Calculated properties

Compound & Symmetry & Case & Theory & Remark & Ballistic conductance per unit width at E − E$_F$ = -0.2 eV [G₀/nm] & Ballistic conductance per unit width at E − E$_F$ = -0.1 eV [G₀/nm] & Ballistic conductance per unit width at E − E$_F$ = +0.1 eV [G₀/nm] & Ballistic conductance per unit width at E − E$_F$ = +0.2 eV [G₀/nm] \\
\hline
ZrSi2 & Cmcm & free-standing 1.91 nm thick (110) film, 32 atomic layers, both faces Si-terminated and cut 0.37 Å above the next Si layer, 300 K, current along [001] & PBEsol on rescaled r2SCAN geometries & not checked against measurements & 5.25 & 5.50 & 5.75 & 6.07 \\
purple plague (AuAl$_2$) & Fm$\bar{3}$m, cubic & free-standing (100) nanofilm (thickness 1.7 nm), 11-atomic-layer slab, Al termination on both surfaces, 300 K, current ∥ [011] & DFT (r2SCAN) & not checked against measurements & 16.6 & 16.4 & 14.1 & 13.6 \\
intermetallic Os$_2$Al$_3$ & I4/mmm, tetragonal & free-standing (101) nanofilm (thickness 0.67 nm), 11 atomic layers, symmetric Al termination, as-cut d$_{12}$ = 0.59 Å to the subsurface Al layer, T = 300 K, I ∥ [010] & DFT (r2SCAN) & not checked against measurements & 5.12 & 6.25 & 4.22 & 4.10 \\